Simulation summary

Calculations on Na₄CuO₃ (Cc, No. 9) with DFT-r2SCAN yield a distance to the convex hull of 37 meV/atom, an energy of cohesion of 3.34 eV atom⁻¹ and a density ρ of 2.94 g/cm³.